Pt2NiAl3 in P4/mmm / PBEsol+DMFT / largest paramagnetic-state d-shell local moment at long times 0.035 μ_B / largest instantaneous d-electron local moment 0.929 μ_B / QP mass enhancement 1.052
Al3Co2Ru in P4/mmm / PBEsol+DMFT / largest paramagnetic-state d-shell local moment at long times 0.122 μ_B / largest instantaneous d-electron local moment 1.362 μ_B / QP mass enhancement 1.296
Rh2ScLaTe2 in P-4m2 / PBEsol+DMFT / largest paramagnetic-state d-shell local moment at long times 0.017 μ_B / largest instantaneous d-electron local moment 1.107 μ_B
ordered Ba0.5Ca0.5Mn2P2 in Pm / PBEsol+DMFT / largest paramagnetic-state d-shell local moment at long times 1.885 μ_B / largest instantaneous d-electron local moment 2.625 μ_B / QP mass enhancement 3.184
Pt9MnHf2 in I4/mmm / PBEsol+DMFT (remark: not the ground state) / largest paramagnetic-state d-shell local moment at long times 4.054 μ_B / largest instantaneous d-electron local moment 4.134 μ_B
Ir3Ni3Cr2 in Fmmm / PBEsol+DMFT / largest paramagnetic-state d-shell local moment at long times 1.593 μ_B / largest instantaneous d-electron local moment 2.549 μ_B / QP mass enhancement 2.264
AlCr2LaO6 in R3 / PBEsol+DMFT (remark: not the ground state) / largest paramagnetic-state d-shell local moment at long times 2.912 μ_B / largest instantaneous d-electron local moment 3.055 μ_B
HfNbSTe3 in P3m1 / PBEsol+DMFT / largest paramagnetic-state d-shell local moment at long times 0.374 μ_B / largest instantaneous d-electron local moment 1.764 μ_B / QP mass enhancement 1.202
Co6WTa in Pmm2, -2% (001) biaxial strain / PBEsol+DMFT / largest paramagnetic-state d-shell local moment at long times 0.321 μ_B / largest instantaneous d-electron local moment 1.450 μ_B / QP mass enhancement 1.508
Ti6CrSb2 in Amm2 / PBEsol+DMFT / largest paramagnetic-state d-shell local moment at long times 0.229 μ_B / largest instantaneous d-electron local moment 1.976 μ_B / QP mass enhancement 1.245
AlRuSr2O6 in Fm-3m, +2% (001) biaxial strain / PBEsol+DMFT (remark: not the ground state) / largest paramagnetic-state d-shell local moment at long times 2.316 μ_B / largest instantaneous d-electron local moment 2.638 μ_B
CoMnAs3 in Cmmm / PBEsol+DMFT / largest paramagnetic-state d-shell local moment at long times 3.322 μ_B / largest instantaneous d-electron local moment 3.522 μ_B
Ni4CrZrTe6 in Pm, lattice parameters set to ZrTiNi4Te6 values / PBEsol+DMFT / largest paramagnetic-state d-shell local moment at long times 2.912 μ_B / largest instantaneous d-electron local moment 3.351 μ_B
Y2Co6Al3B in P-6m2 / PBEsol+DMFT / largest paramagnetic-state d-shell local moment at long times 0.288 μ_B / largest instantaneous d-electron local moment 1.421 μ_B / QP mass enhancement 1.517
Sc5FeAg4 in P4/mmm / PBEsol+DMFT / largest paramagnetic-state d-shell local moment at long times 0.256 μ_B / largest instantaneous d-electron local moment 1.688 μ_B / QP mass enhancement 1.054
Sn4V in I-42m, [100] axis strained uniaxially by +2% / PBEsol+DMFT / largest paramagnetic-state d-shell local moment at long times 0.920 μ_B / largest instantaneous d-electron local moment 2.136 μ_B / QP mass enhancement 1.681
WV2TaTe8 in Imm2, lattice parameters set to TaNb2WTe8 values / PBEsol+DMFT / largest paramagnetic-state d-shell local moment at long times 0.934 μ_B / largest instantaneous d-electron local moment 2.086 μ_B / QP mass enhancement 1.716
Ca2CuO3 in Immm, at 5 GPa / PBEsol+DMFT / largest paramagnetic-state d-shell local moment at long times 0.740 μ_B / largest instantaneous d-electron local moment 0.901 μ_B
V2Ti2CN3 in Cmmm / PBEsol+DMFT / largest paramagnetic-state d-shell local moment at long times 0.389 μ_B / largest instantaneous d-electron local moment 1.801 μ_B / QP mass enhancement 1.456
CuLa4O7 in C2/m, [100] axis strained uniaxially by -0.8% / PBEsol+DMFT / largest paramagnetic-state d-shell local moment at long times 0.098 μ_B / largest instantaneous d-electron local moment 0.744 μ_B / QP mass enhancement 1.411
TiTaGaC in P-3m1 / PBEsol+DMFT / largest paramagnetic-state d-shell local moment at long times 0.054 μ_B / largest instantaneous d-electron local moment 1.554 μ_B / QP mass enhancement 1.043
NiCo6Fe2Sc3 in R-3m / PBEsol+DMFT / largest paramagnetic-state d-shell local moment at long times 1.578 μ_B / largest instantaneous d-electron local moment 2.252 μ_B / QP mass enhancement 2.365
Mo2NbSe4Te2 in P3m1 / PBEsol+DMFT / largest paramagnetic-state d-shell local moment at long times 0.279 μ_B / largest instantaneous d-electron local moment 1.770 μ_B / QP mass enhancement 1.133
RhTa in Pm-3m / PBEsol+DMFT / largest paramagnetic-state d-shell local moment at long times 0.119 μ_B / largest instantaneous d-electron local moment 1.258 μ_B / QP mass enhancement 1.077